DFT results

1. rhodium silicide Rh₂Si (Pnma), Co₂Si structure with b < a < c, sheared on the (010) plane in the [001] direction, remaining stresses relaxed to zero: r2SCAN deformation energy (1.4% strain in shear) 0.8 meV/atom, deformation energy (3.5% strain in shear) 4.8 meV/atom, deformation energy (7% strain in shear) 18.8 meV/atom, deformation energy (10.5% strain in shear) 40.5 meV/atom, deformation energy (12.2% strain in shear) 53.5 meV/atom, deformation energy (14% strain in shear) 67.2 meV/atom
2. ordered Hf₀.₅Zr₀.₅O₂ (Pc), lanthanum–silicon defect pair (La_Hf–Si_Hf), polar orthorhombic phase, Hf and Zr in alternate (001) planes, charge 0, spin 1/2, about C1 symmetry, nucleus: La with 8 O at 2.32 to 2.91 Å, part of the defect, 4.56 Å from the atom with the most spin: DD-PBE0 on HSE06 geometries (remark: a lower, rearranged state exists; the isotropic part lacks core polarization) ¹³⁹La isotropic hyperfine coupling constant 29.3 MHz, ¹³⁹La dipolar hyperfine term A_dip (A∥ = A_iso + 2A_dip) 9.15 MHz